Calculations on iodine trapped by the silicon vacancy in orthorhombic NiSi in Pnma (iodine with 6 Ni and 3 Si in its coordination shell) with PBEsol on rescaled r²SCAN geometries (remark: not checked against measurements; the lowest interstitial has a host atom off its site, which may take a high barrier to reach; the small cell strains the interstitial, raising its energy) yield a binding energy E_b between the vacancy and the I interstitial (zero-point vibrations omitted, positive if binding is favourable) of 4.58 eV and an energy released when the vacancy captures an interstitial I atom (positive if exothermic, with r²SCAN zero-point correction) of 4.58 eV. Calculations on iodine trapped by the titanium vacancy in orthorhombic TiSi₂ in Cmcm (I coordination: 10 Si + 3 Ti, one Si relocated (Si site → Ti site)) with RPBE on rescaled r²SCAN geometries (remark: not checked against measurements; the lowest interstitial has a host atom off its site, which may take a high barrier to reach; the small cell strains the interstitial, raising its energy) yield a binding energy E_b between the vacancy and the I interstitial (zero-point vibrations omitted, positive if binding is favourable) of 3.16 eV and an energy released when the vacancy captures an interstitial I atom (positive if exothermic, with r²SCAN zero-point correction) of 3.16 eV. With r²SCAN+rVV10 on rescaled r²SCAN geometries, we obtain for iodine trapped by the carbon vacancy in cubic TaC in Fm3̄m (iodine with 6 Ta and 12 C in its coordination shell) (remark: not checked against measurements; the small cell strains the interstitial, raising its energy; the small cell strains the trapped impurity, raising its energy) a binding energy E_b between the vacancy and the I interstitial (zero-point vibrations omitted, positive if binding is favourable) of 5.45 eV and an energy released when the vacancy captures an interstitial I atom (positive if exothermic, with r²SCAN zero-point correction) of 5.44 eV.